ordered InSb<sub>0.5</sub>P<sub>0.5</sub> (P-4m2) / revTPSS / energy of mixing ΔE<sub>mix</sub> (reference states: InP and InSb, both in space group F-43m) 47.16 meV atom⁻¹